Computed values

reaction Rh(EtCp)(CO)2* → Rh(EtCp)(CO)* + CO* on Rh(111) precovered with 1.3 (EtCp) per nm², slab area 1.57 × 10⁻¹⁴ cm² per cell by rev-vdW-DF2 => rhodium-carbon distance in the activated complex (bond being broken) 2.49 angstrom, abs(ν_imag) at the TS, rigid slab 149 cm^-1, Bader charge on the adsorbate in the transition state (net) -0.29 e, ZPE correction to the forward barrier -0.01 eV